Crystal, Space group, Method, Bulk modulus B_0 [GPa]
Rb3TlAt4, R-3m, r2SCAN+rVV10, 13
WMn3Al4Si4, "P4/nmm, No. 129", r2SCAN, 187
Fe2Si4O11, P-1, r2SCAN+U+rVV10, 66
CoRhBi3, "Cmmm, No. 65", r2SCAN+rVV10, 53
KNa2MnGa2O6(OH)4, "P1, No. 1", r2SCAN, 33
Nb3CrMn2Ge3, "Amm2, No. 38", LDA, 214
Fe4Mo3O15, P3, r2SCAN+U, 50
Cu2CoGeS4, "I-42m, No. 121", r2SCAN, 84